Sr$_{2}$SeBr$_{2}$, substitutional S on the Br site (SBr) in a sheet, on 1 of 14 sublattice sites
functional: HSE03
calculated ε(lowest unoccupied) − ε(highest occupied): 1.334 eV
M$_{tot}$ per cell: 1 μ_B

Ta$_{4}$TiC$_{5}$ (R-3m), substitutional Hf on the Ta site (HfTa) (site 2 of 2), on 1 of 16 sublattice sites
functional: N12
remark: doubtful: it includes the strain energy of another functional's geometry
ΔE$_{sub}$: -0.74 eV

rhombohedral bismuth iron oxide (R3c), substitutional As on the Fe site (AsFe), on 1 of 8 sublattice sites
functional: HSE06
calculated widest DOS gap near the Fermi level E$_{F}$: 2.094 eV
calculated ε(lowest unoccupied) − ε(highest occupied): 2.094 eV
M$_{tot}$ per cell: 5 μ_B
highest spin magnetic moment among all atomic sites: 4.088 μ_B

ZrCu$_{7}$Al$_{5}$ (Cm)
functional: GGA-PBEsol
average DOS within approximately ±0.4 eV of the Fermi level: 0.299 states/eV per atom

ordered CdS$_{0.2}$Te$_{0.8}$ (Cm), neutral H interstitial (H$_{i}$), 30 atoms per supercell, pure elements as reference
functional: HSE06
remark: doubtful: it includes the strain energy of another functional's geometry
formation energy E$_{f}$: 2.06 eV

ordered Ta$_{0.8}$Nb$_{0.2}$W (Cmmm)
functional: r²SCAN
average distance from Nb to its 8 nearest neighbors: 2.803 Å

(010)-oriented Ti$_{5}$TaCo$_{6}$ surface (Cmmm), 12.5-Å-thick slab
functional: r2SCAN+rVV10
remark: doubtful
work function φ: 4.26 eV

V$_{2}$CrGaO$_{6}$ (R3), neutral vanadium antisite on the Cr site, 40 atoms per supercell, pure elements as reference
functional: GGA-PBEsol
remark: doubtful
formation energy E$_{f}$: -0.73 eV

ordered InAs$_{0.6}$Sb$_{0.4}$ (C2/m)
functional: GGA-PBEsol
minimum interatomic distance: 2.767 Å

(110)-oriented K$_{2}$SnBr$_{4}$ surface (C2/m), 8.1-Å-thick slab
functional: r2SCAN+D3(BJ)-ATM
calculated VBM–CBM gap: 3.45 eV

Ba$_{2}$SrHf$_{2}$O$_{7}$ (I4/mmm), substitutional La on the Ba site (LaBa), on 1 of 4 sublattice sites
functional: HSE06
calculated ε(lowest unoccupied) − ε(highest occupied): 0.000 eV

MgZnHfO$_{4}$ (Imma), substitutional F on the O site (FO) (next to 2 Hf, 1 Mg and 1 Zn), on 1 of 16 sublattice sites
functional: r²SCAN
length of lattice vector a: 6.083 Å
lattice parameter b: 6.209 Å
lattice constant c: 8.735 Å
average distance from the dopant site to its 4 nearest neighbors: 2.245 Å
lattice volume change on a per-atom basis: 1.397 %

TiCo4Pt (F-43m), Ir substituting for Co, 1 in 16
functional: GGA-PBEsol
average DOS within approximately ±0.4 eV of the Fermi level: 1.300 states/eV per atom
spin polarization around the Fermi energy: -56.76 %
M$_{tot}$ per cell: 21.2 μ_B
highest spin magnetic moment among all atomic sites: 1.517 μ_B

(100)-oriented BaAu$_{3}$Ge surface (I4mm), 11.9-Å-thick slab
functional: r²SCAN
surface formation energy: 0.70 J/m^2

ordered SrS$_{0.25}$Te$_{0.5}$Se$_{0.25}$ (Cmmm)
functional: MACE-MPA-0+D3(BJ) (machine-learned potential)
energy relative to the composition-weighted average of Sr$_{4}$SSe$_{3}$ and Sr$_{4}$STe$_{3}$ in their Cmmm forms: 39.01 meV/atom

rhodium aluminide (P2$_{1}$3)
functional: GGA-PBEsol
calculated VBM–CBM gap: 0.00 eV

SrZn$_{2}$ (P6/mmm), substitutional In on the Zn site (InZn), on 1 of 24 sublattice sites
functional: r2SCAN+rVV10
ΔE$_{sub}$: -0.45 eV

LaPtPdGa2 (Cmme), Fe substituting for Pt, 1 in 6
functional: MACE-MPA-0 (machine-learned potential)
remark: doubtful
ΔE$_{sub}$: 2.23 eV

Mg2Sc6C (Fm-3m), B substituting for C, 1 in 4
functional: HSE06
average DOS within approximately ±0.4 eV of the Fermi level: 0.682 states/eV per atom

ZnIn2S4, neutral Zn vacancy in a sheet, 28-atom cell, from the pure elements
functional: r²SCAN
remark: doubtful: it includes the strain energy of another functional's geometry
formation energy E$_{f}$: 4.19 eV

ordered Ga$_{0.75}$Al$_{0.25}$As$_{0.75}$Sb$_{0.25}$ (Cm)
functional: SCAN0
calculated VBM–CBM gap: 1.35 eV

TiPd$_{9}$Al$_{2}$ (P4/mmm)
functional: HISS
average DOS within approximately ±0.4 eV of the Fermi level: 0.378 states/eV per atom

CaIn$_{2}$PbCl$_{6}$ (R3), neutral In interstitial (In$_{i}$), 30-site supercell
functional: PBE0-1/3
remark: doubtful: the run may have ended in a false, metastable or unconverged electronic or spin state
calculated widest DOS gap near the Fermi level E$_{F}$: 0.995 eV
calculated ε(lowest unoccupied) − ε(highest occupied): 0.000 eV
M$_{tot}$ per cell: 0.500 μ_B
highest spin magnetic moment among all atomic sites: 0.092 μ_B

Ni$_{2}$Pd$_{2}$Cu (Cmcm)
functional: GGA-PBEsol
average DOS within approximately ±0.4 eV of the Fermi level: 1.315 states/eV per atom
spin polarization around the Fermi energy: -49.86 %
Hill shear modulus: 67.33 GPa
Young's modulus E in the Hill approximation: 181.6 GPa
maximum zone-centre phonon frequency ω$_{max}$ of the modelled cell: 254.6 cm-1
highest spin magnetic moment among all atomic sites: 0.768 μ_B